DFT results

## a-InZnO (In:Zn = 1:5), Zn atom (bonded to 4 O; 3.79 Å from the defect) at interstitial H (charge -1; as H on metal; nearest metals Zn at 1.7 Å, Zn at 1.7 Å, Zn at 1.7 Å, Zn at 3.3 Å and Zn at 3.4 Å)
LAK on r2SCAN geometries results
remark: such values missed their lab check; a learned potential made the glass; usually not the lowest form at this charge
⁶⁷Zn quadrupole coupling constant (C_Q): 22.4 MHz

## amorphous In-Zn oxide (In:Zn = 1:1), Zn atom (bonded to 4 O; 3.76 Å from the defect) at an O vacancy with one H 4.6 Å away (charge -1; as H on metal; the missing O was bonded to 3 In and 1 Zn; the metals nearest to the vacant site are In at 1.7 Å, In at 2.3 Å, In at 2.5 Å, In at 2.5 Å and Zn at 3.5 Å)
LAK on r2SCAN geometries results
remark: such values missed their lab check; a learned potential made the glass; it may ionize in a larger cell; metals trap two of the electrons, and in HSE06 such forms are almost never as stable as charge +1
⁶⁷Zn quadrupole coupling constant (C_Q): 26.1 MHz